Crystal & Symmetry & Method & Volume per atom [Å³ per atom] \\
\hline
Cs2TeCl4Br2 & #139 & PBEsol & 33.1 \\
NiCu2AgAl & #6 & MACE-MPA-0 (machine-learned potential) & 13.7 \\
Hf4Ni4BiSb3 & Fmm2 & rVV10 & 21.9 \\
NpAsTe & #129 & PBEsol & 23.8 \\